At the r2SCAN+rVV10 level, Cd2SeTe (P-4m2) shows a shear modulus of 14 GPa and a Young's modulus of 38 GPa.
At the r2SCAN level, scandium iron boride (Sc3Fe7B2) (P63/mmc) shows a shear modulus of 89 GPa and a Young's modulus of 222 GPa.
According to r2SCAN, zirconium niobium carbide (Zr3NbC4) (Pm-3m) has a shear modulus of 189 GPa and a Young's modulus of 454 GPa.
At the r2SCAN level, full-Heusler MnRh2Sn shows a shear modulus of 69 GPa and a Young's modulus of 185 GPa.
At the r2SCAN level, BCaInO4 (Pnma) shows a shear modulus of 50 GPa and a Young's modulus of 132 GPa.
At the r2SCAN level, PbTi2SnO6 (Amm2) shows a shear modulus of 44 GPa and a Young's modulus of 111 GPa.
At the r2SCAN level, Lu2Y (R-3m) shows a shear modulus of 30 GPa and a Young's modulus of 73 GPa.
At the r2SCAN level, intermetallic RbAuPb2 (Cmcm) shows a shear modulus of 11 GPa and a Young's modulus of 29 GPa.
At the r2SCAN+rVV10 level, TiNb2C3 (C2/m) shows a shear modulus of 215 GPa and a Young's modulus of 521 GPa.
According to r2SCAN, SrPd4Ga6 (P-6m2) has a shear modulus of 34 GPa and a Young's modulus of 92 GPa.
At the r2SCAN level, Ba3N4O9Si6 (P3) shows a shear modulus of 57 GPa and a Young's modulus of 143 GPa.
At the r2SCAN level, copper molybdenum oxide (Cu6MoO8) (Pm-3) shows a shear modulus of 42 GPa and a Young's modulus of 117 GPa.
At the r2SCAN level, SrPtSn3 (I4mm) shows a shear modulus of 22 GPa and a Young's modulus of 61 GPa.
According to r2SCAN, MgMnSiO4 (Imma) has a shear modulus of 75 GPa and a Young's modulus of 196 GPa.
According to r2SCAN+rVV10, Cu2Ga2SSe3 (C2) has a shear modulus of 34 GPa and a Young's modulus of 88 GPa.
At the r2SCAN level, BeAl2O4 (beryllium aluminate) (Pnma) shows a shear modulus of 163 GPa and a Young's modulus of 398 GPa. As measured, it has a shear modulus of 158.58 GPa (olivine, 298 K, Hill average from single-crystal constants, ultrasonic pulse) and a Young's modulus of 446 GPa.
At the r2SCAN level, magnesium titanium nitride (MgTi4N5) (Immm) shows a shear modulus of 201 GPa and a Young's modulus of 483 GPa.
According to r2SCAN, L21 InNi2Ti has a shear modulus of 51 GPa and a Young's modulus of 139 GPa.
At the r2SCAN+rVV10 level, barium lanthanum bismuth oxide (Ba2LaBiO6) (C2/m) shows a shear modulus of 43 GPa and a Young's modulus of 115 GPa.
According to r2SCAN, niobium cobalt silicide (Nb4CoSi) (P4/mcc) has a shear modulus of 109 GPa and a Young's modulus of 276 GPa.
According to r2SCAN, intermetallic Pd5Hg2In (I4/mmm) has a shear modulus of 41 GPa and a Young's modulus of 113 GPa.
At the r2SCAN+rVV10 level, X2-yttrium orthosilicate shows a shear modulus of 64 GPa and a Young's modulus of 155 GPa. As measured, it has a shear modulus of 47 GPa (X2, ceramic) and a Young's modulus of 123 GPa (X2, ceramic).
At the r2SCAN+rVV10 level, wurtzite MgS (P63mc) shows a shear modulus of 20 GPa and a Young's modulus of 55 GPa.
According to r2SCAN, palladium telluride (Pd7Te) (Fm-3m) has a shear modulus of 26 GPa and a Young's modulus of 73 GPa.